Computed values

| compound | symmetry | system | method | remark | result |
|---|---|---|---|---|---|
| TiGe | Fm-3m, #225 | - | LDA | - | electronic DOS in a window of about ±0.2 eV centered on the Fermi energy 0.310 states/eV per atom; mean Fermi speed 3.647 10⁵ m/s; shear modulus (VRH average) 35.72 GPa; isotropic Young's modulus in the Voigt–Reuss–Hill (VRH) scheme 98.15 GPa; elastic modulus C11 301.1 GPa; elastic modulus C12 43.75 GPa |
| ZrTiSe4 | P-4m2 | at 4.5 GPa | PBEsol | doubtful | electronic DOS in a window of about ±0.2 eV centered on the Fermi energy 0.145 states/eV per atom |
| AuCu3Sn4 | P-3m1, #164 | shear strain of +3.6% between the [11-20] and [1-100] directions | PBEsol+D3(BJ) | - | electronic DOS in a window of about ±0.2 eV centered on the Fermi energy 0.356 states/eV per atom |
| MnS | P6_3/mmc, #194 | at a pressure of 5 GPa | PBE | doubtful | electronic DOS in a window of about ±0.2 eV centered on the Fermi energy 0.208 states/eV per atom |
| AuPdSn2 | P-3m1, #164 | same cell size and shape as AuInSn2 | LDA | - | electronic DOS in a window of about ±0.2 eV centered on the Fermi energy 0.463 states/eV per atom; mean Fermi speed 7.936 10⁵ m/s |
| Co2PtCuAl2 | P-4m2, #115 | - | SCAN | - | electronic DOS in a window of about ±0.2 eV centered on the Fermi energy 0.540 states/eV per atom; degree of spin polarisation around E_F -41.15 %; maximum atom-resolved spin moment 1.976 Bohr magnetons |
| Pb3GeSn2 | P3m1 | - | PBEsol | - | electronic DOS in a window of about ±0.2 eV centered on the Fermi energy 0.215 states/eV per atom |
| KCu4O3 | P4/mmm, #123 | - | PBE | - | electronic DOS in a window of about ±0.2 eV centered on the Fermi energy 0.665 states/eV per atom |
| PdCoO2 delafossite | - | - | SCAN | doubtful | electronic DOS in a window of about ±0.2 eV centered on the Fermi energy 0.110 states/eV per atom |
| CsCl-type CoAl | - | same cell size and shape as CoFe | r²SCAN | - | electronic DOS in a window of about ±0.2 eV centered on the Fermi energy 0.389 states/eV per atom; mean Fermi speed 3.410 10⁵ m/s; degree of spin polarisation around E_F 59.69 %; maximum atom-resolved spin moment 0.170 Bohr magnetons |
| MoTaN2 | P-6m2, #187 | - | PBE | - | electronic DOS in a window of about ±0.2 eV centered on the Fermi energy 0.568 states/eV per atom; mean Fermi speed 3.322 10⁵ m/s |
| Ti3MoSi3Ge | Pmm2, #25 | ε_biax = +0.8% in the (100) plane | WC | - | electronic DOS in a window of about ±0.2 eV centered on the Fermi energy 0.602 states/eV per atom |
| Ba2FeTaO6 | P4/mmm | +3% biaxial strain in the (001) plane | PBE | not the ground state | electronic DOS in a window of about ±0.2 eV centered on the Fermi energy 0.233 states/eV per atom; degree of spin polarisation around E_F -51.61 %; maximum atom-resolved spin moment 3.702 Bohr magnetons; direction-averaged in-plane stress σ_ip (positive for tension) 7.348 GPa |
| Ta4InAlC2 | P-6m2 | - | PBE | - | electronic DOS in a window of about ±0.2 eV centered on the Fermi energy 0.398 states/eV per atom |
| L12 PtCu3 | - | - | MS2 | - | electronic DOS in a window of about ±0.2 eV centered on the Fermi energy 0.491 states/eV per atom |
| PbSb | P-6m2, #187 | - | PBE | - | electronic DOS in a window of about ±0.2 eV centered on the Fermi energy 0.576 states/eV per atom |